hexagonal PdCa9 (P63/mcm, #193), wavelength: 633, thickness: 10 | DFT (r2SCAN) | reflectance difference between polarizations at 633 nm 6 points | average 400–700 nm optical absorption per particle volume for a small spherical nanoparticle in water 79.9 μm² per μm³ | average 700–1350 nm optical absorption per particle volume for a small spherical nanoparticle in water 5.8 μm² per μm³ | avg. imaginary dielectric constant from band-to-band transitions (800–2500 nm) 27.7
orthorhombic K5Te (Pmmn, #59) | DFT (r2SCAN) | reflectance difference between polarizations at 633 nm 10 points | avg. imaginary dielectric constant from band-to-band transitions (800–2500 nm) 7.6 | average 700–1350 nm optical absorption per particle volume for a small spherical nanoparticle in water 40.8 μm² per μm³ | average 400–700 nm optical absorption per particle volume for a small spherical nanoparticle in water 17.8 μm² per μm³
PtAu2Al6 (Immm) | DFT (r2SCAN) | reflectance difference between polarizations at 633 nm 0 points
orthorhombic WNbSrKO6 (Pmmm, #47) | DFT (r2SCAN) | reflectance difference between polarizations at 633 nm 13 points
tetragonal Nb3ScO8 (P-4m2, #115) | DFT (r2SCAN) | reflectance difference between polarizations at 633 nm 27 points | avg. imaginary dielectric constant from band-to-band transitions (800–2500 nm) 3.1 | average 700–1350 nm optical absorption per particle volume for a small spherical nanoparticle in water 28.5 μm² per μm³ | average 400–700 nm optical absorption per particle volume for a small spherical nanoparticle in water 8.7 μm² per μm³
tetragonal BiCa5O5 (P4/mmm, #123) | DFT (r2SCAN) | reflectance difference between polarizations at 633 nm 73 points
Sr4TiTa3O12 (P4/mmm) | DFT (r2SCAN) | reflectance difference between polarizations at 633 nm 7 points | avg. imaginary dielectric constant from band-to-band transitions (800–2500 nm) 0.6 | average 700–1350 nm optical absorption per particle volume for a small spherical nanoparticle in water 52.6 μm² per μm³ | average 400–700 nm optical absorption per particle volume for a small spherical nanoparticle in water 7.1 μm² per μm³
cubic SnAuLi2 (F-43m, #216) | DFT (r2SCAN) | reflectance difference between polarizations at 633 nm 0 points
cubic Y4ON3 (Pm-3m, #221) | DFT (r2SCAN) | reflectance difference between polarizations at 633 nm 0 points | avg. imaginary dielectric constant from band-to-band transitions (800–2500 nm) 2.9 | average 700–1350 nm optical absorption per particle volume for a small spherical nanoparticle in water 37.8 μm² per μm³ | average 400–700 nm optical absorption per particle volume for a small spherical nanoparticle in water 6.2 μm² per μm³
Ba5Bi6O18 (C2/m) | DFT (r2SCAN) | reflectance difference between polarizations at 633 nm 1 points | avg. imaginary dielectric constant from band-to-band transitions (800–2500 nm) 3.8 | average 700–1350 nm optical absorption per particle volume for a small spherical nanoparticle in water 37.3 μm² per μm³ | average 400–700 nm optical absorption per particle volume for a small spherical nanoparticle in water 8.7 μm² per μm³
Cs8Rb9O4 (P-3), wavelength: 633, thickness: 10 | DFT (r2SCAN) | reflectance difference between polarizations at 633 nm 22 points
monoclinic YCa2C6 (C2/m, #12) | DFT (r2SCAN) | reflectance difference between polarizations at 633 nm 32 points | avg. imaginary dielectric constant from band-to-band transitions (800–2500 nm) 6.6 | average 700–1350 nm optical absorption per particle volume for a small spherical nanoparticle in water 30.1 μm² per μm³ | average 400–700 nm optical absorption per particle volume for a small spherical nanoparticle in water 12.1 μm² per μm³